Calculated properties

We ran DFT-HSE06 on the (C(Si) + C(Si)) complex in beta-Si3N4 (P6_3/m) (charge -1, spin 1/2, about C1 symmetry, nucleus: N with 1 C at 1.45 Å and 2 Si at 1.75 to 1.77 Å, 1.45 Å from the atom with the most spin) (remark: this charge is never the stable one) and found that its a_iso(¹⁴N) is 3.41 MHz, its axial part b of the ¹⁴N hyperfine interaction (A∥ = a_iso + 2b) is 4.18 MHz, its ¹⁴N nuclear quadrupole coupling constant is -3.36 MHz, its quadrupolar asymmetry parameter ηQ is 0.89, its net unpaired spin inside the atomic Voronoi polyhedron is 0.077 electrons and its s-orbital spin population in the atom's PAW sphere is 0.001 electrons.